Calculated properties

## monoclinic Ti6ON5 (C2/m, No. 12)
DFT (r2SCAN) results
surface energy of the most stable facet and termination: 1.46 J m⁻²
work function Φ for the most stable facet and termination: 2.58 eV

## orthorhombic Sm3Co2Ge7 (samarium cobalt germanide) (Cmmm, No. 65)
DFT (r2SCAN) results
formation energy per atom: -0.6 eV per atom